{"compound": "5-layer stack of MoS2 in AbA CaC AbA BaB AcA stacking", "system": "sites lettered from the bottom, anions in capitals", "method": "HSE06 on r2SCAN+rVV10 geometries", "remark": "not checked against measurements", "calculated bandgap energy [eV]": 1.5}
{"compound": "anatase-phase TiO2 with 2 Lu substituted for Ti and 1 O atom removed in a cell of 16 formula units", "system": "lowest arrangement found, stress-free, space group P1", "method": "DD-PBE0 on r2SCAN+rVV10 geometries", "remark": "not checked against measurements; 4f levels left out", "calculated bandgap energy [eV]": 3.8}
{"compound": "indium-doped wurtzite AlN (8.33% of cation sites)", "system": "(0001) film at +1% biaxial strain, one quasi-random Al44In4N48 cell, lowest unconstrained path found for polarization reversal in 48 formula units", "method": "HSE06 on r2SCAN+rVV10 geometries", "calculated bandgap energy (at the transition state) [eV]": 4.4}
{"compound": "wurtzite GaN with Mg on 16.7% of the cation sites and Ti on 16.7% of the cation sites", "system": "stress-free, one quasi-random Ga32Mg8Ti8N48 cell", "method": "LDA", "remark": "the same calculation in HSE06 missed its lab check", "calculated bandgap energy (counting any defect levels) [eV]": 1.5}
{"compound": "hexagonal hafnium(III) iodide", "space_group": "P63/mcm, no. 193", "method": "optB88-vdW//rev-vdW-DF2", "remark": "has imaginary modes; on a k-mesh that can miss the band edges", "calculated bandgap energy [eV]": 0.1}
{"compound": "perovskite BaTiO3", "system": "(001) film at +1% biaxial strain, space group Amm2", "method": "r2SCAN+rVV10", "remark": "not checked against measurements", "calculated bandgap energy [eV]": 2.6}
{"compound": "HfO2 (polar orthorhombic, No. 29) doped with Y and Ta on 6.25% and 6.25% of the cation sites respectively", "system": "stress-free, one quasi-random Hf28Y2Ta2O64 cell", "method": "HSE06 on r2SCAN+rVV10 geometries", "remark": "not checked against measurements", "calculated bandgap energy (counting any defect levels) [eV]": 5.4}
{"compound": "coherent rutile TiO2/ZrO2 multilayer with periodic (001) stacking", "system": "2 and 1 cation planes in turn, stress-free, space group C2/c", "method": "HSE06 on r2SCAN+rVV10 geometries", "remark": "not checked against measurements; the rutile cell can't hold a distortion that may lower it; its symmetry isn't settled", "calculated bandgap energy [eV]": 3.8}
{"compound": "strontium-doped wurtzite ZnO (8.33% of cation sites)", "system": "stress-free, one quasi-random Zn44Sr4O48 cell", "method": "HSE06 on r2SCAN+rVV10 geometries", "remark": "this method missed its lab check", "calculated bandgap energy (counting any defect levels) [eV]": 2.7}
{"compound": "180° DW on (11-20) in wurtzite-type CuBr", "system": "the armchair inversion boundary", "method": "r2SCAN+rVV10", "remark": "not checked against measurements; small changes of the gap are unreliable", "calculated bandgap energy (of a single domain, on the supercell's k-mesh) [eV]": 0.9, "calculated bandgap energy (with the walls, on the supercell's k-mesh) [eV]": 0.9, "valence band maximum referenced to the monodomain VBM [eV]": -0.07, "conduction band edge energy referenced to the single-domain conduction band edge [eV]": -0.08}
{"compound": "zinc-blende-type AlN alloyed with Zn and V at cation fractions of 8.33% and 4.17%, respectively", "system": "stress-free, one quasi-random Al42Zn4V2N48 cell", "method": "LDA", "remark": "the same calculation in HSE06 missed its lab check", "calculated bandgap energy (counting any defect levels) [eV]": 0.3}
{"compound": "antipolar orthorhombic (Pbca) HfO2 with Y on 6.25% of the cation sites, compensating vacancies on 1.56% of the O sites and uncompensated vacancies on 1.56% of the O sites", "system": "stress-free, one quasi-random Hf30Y2O62 cell", "method": "r2SCAN+rVV10", "remark": "not checked against measurements", "calculated bandgap energy (counting any defect levels) [eV]": 1.7}